Hf$_{3}$TiO$_{8}$ in P$\bar{1}$ by DFT-HSE06 => computed minimum direct band gap 4.66 eV
GaGeO$_{3}$ in P$\bar{3}$1m, Bi$_{\mathrm{Ge}}$ center by r2SCAN, against HSE06's band edges => donor energy level below the bottom of the conduction band 1.00 eV, acceptor ionisation energy (E$_{A}$ − E$_{V}$) 2.92 eV, trap depth of the deepest defect level, relative to the nearest band edge 1.00 eV, peak emission energy E$_{em}$ of the defect 1.85 eV, classical barrier for nonradiative carrier capture 0.95 eV
Bi4SiSe7 in P-3m1 by r2SCAN+rVV10 => V/N 27.6 Å^3/atom
Y$_{2}$Mo$_{3}$O$_{12}$ in Pba2, Sr$_{\mathrm{Y}}$ center by the study of a defect (r2SCAN, against HSE06's band edges, with one trapped carrier's self-interaction removed) => mid-gap defect formation energy in the most favourable chemical-potential limit 1.23 eV
RbZn$_{4}$As$_{3}$ in P4/mmm, (001) facet by DFT-r2SCAN => valence band maximum below the vacuum level 1.59 eV
Ti$_{5}$N$_{4}$ in P$\bar{3}$m1 by DFT-r2SCAN => shear modulus 148 GPa, Young's modulus E 371 GPa [expt.: TiN0.8 (alloy, Fm-3m): Young's modulus = 408 GPa (film, 298 K, approximate composition, 5 um magnetron-sputtered coating on steel, nanoindentation)]
Sn7TaW8O32 in P1, (01-1) surface by DFT-r2SCAN (remark: perhaps lowered by a distortion) => surface formation energy 0.51 J/m2
NbTe$_{3}$ in P2$_{1}$/m by rev-vdW-DF2 => V/N 27.1 Å^3/atom
Mg$_{7}$HgZn$_{56}$O$_{64}$ in Cm by DFT-HSE06 => computed energy band gap 2.64 eV
Al$_{2}$AsP in P$\bar{4}$m2, (112) facet by the study of adsorption in HSE06 (starting from r2SCAN's structures) (remark: at this coverage) => hybrid-DFT (HSE06) adsorption energy for *H 0.48 eV
Mg$_{2}$P$_{2}$Se$_{6}$ in R$\bar{3}$, (0001) facet by r2SCAN+rVV10 => valence band maximum below the vacuum level 6.27 eV
SrLaMgRuO6 in Pc, no. 7 by r2SCAN, Reuss's bound at 300 K => r2SCAN Reuss-averaged bulk modulus at 300 K 142.0 GPa
Cu$_{8}$Ge in I4/mmm by the RPA on the rivals' mixture (on r2SCAN's orbitals) => energy relative to the competing phase assemblage in the random-phase approximation -9 meV/atom
BaY$_{2}$MgO$_{5}$ in Immm by r2SCAN+rVV10 => shear modulus 83 GPa, Young's modulus E 209 GPa
Fe$_{5}$Si in P$\bar{3}$m1, (10$\bar{1}$2) facet by DFT-r2SCAN => surface formation energy 2.42 J/m2
Cu3As in Pm-3m, (111) surface by BEEF-vdW, on RPBE's structures => adsorption energy ΔE_S calculated with the BEEF-vdW functional -0.91 eV
SrY$_{2}$Te$_{4}$ in P2/m, (111) facet by r2SCAN+rVV10 => surface formation energy 0.44 J/m2
LaBi$_{3}$Te$_{6}$ in P2$_{1}$/m by r2SCAN+rVV10 => V/N 35.8 Å^3/atom
GdTiO3Cl in C2/m by r2SCAN+U => heat of formation -3.38 eV per atom
BaCu$_{2}$SnS$_{4}$ in I222 by DFT-r2SCAN => heat of formation -0.94 eV per atom
cubic BaSnO$_{3}$ in Pm$\bar{3}$m by r2SCAN+rVV10 => magnetization M 0.00 μB per atom
Zr$_{2}$Al$_{3}$C$_{4}$ in P6$_{3}$/mmc by r2SCAN+rVV10 => D$_{calc}$ 4.81 g/cm^3, energy above the lowest-energy combination of other phases -8 meV/atom, cohesive energy 6.63 eV per atom, DOS at the Fermi level 0.10 per eV per atom [expt.: Zr2Al3C4 (P63mc): density = 4.73 g/cm³ (ceramic)]
NaMg$_{6}$GaO$_{8}$ in P4/mmm, (100) facet by DFT-r2SCAN => surface formation energy 0.83 J/m2
Sm$_{3}$GaC in Pm$\bar{3}$m, (211) facet by DFT-r2SCAN => surface formation energy 1.22 J/m2
B2 NiBe by the RPA on formation and cohesion (on r2SCAN's orbitals) => RPA formation energy -0.43 eV per atom, E$_{coh}$ (RPA) 4.15 eV per atom
Bi$_{8}$Ir$_{7}$O$_{29}$(BO$_{3}$) in P1 by r2SCANh => computed energy band gap 0.00 eV
RbLa$_{2}$CuW$_{4}$O$_{16}$ in P1 by HSEsol => heat of formation -2.46 eV per atom
Rh$_{3}$Pt in I4/mmm by DFT-r2SCAN => D$_{calc}$ 14.83 g/cm^3, energy above the lowest-energy combination of other phases -1 meV/atom, cohesive energy 5.50 eV per atom, DOS at the Fermi level 1.42 per eV per atom
Ag$_{2}$MgGeSe$_{4}$ in I$\bar{4}$, H$_{\mathrm{i}}$ center by the study of a defect (r2SCAN+rVV10, against HSE06's band edges) => mid-gap defect formation energy in the most favourable chemical-potential limit 1.43 eV
antiperovskite Ni$_{3}$InN, (100) facet by DFT-r2SCAN => r2SCAN-calculated energy of nondissociative adsorption of NH$_{3}$ -0.46 eV
Ba$_{7}$PtAl$_{16}$O$_{32}$ in P1 by r2SCAN0 => computed minimum direct band gap 4.25 eV, D$_{calc}$ 4.29 g/cm^3, energy above the lowest-energy combination of other phases 55 meV/atom
Pd$_{4}$SnSb in Pnma, (111) facet by DFT-r2SCAN (remark: perhaps lowered by a distortion) => surface formation energy 0.89 J/m2